Simulation summary

According to r2SCAN+D3(BJ), the (101) surface of Ta2Ge [I4/mcm] (6.0 Å film) has a work function of 4.0 eV.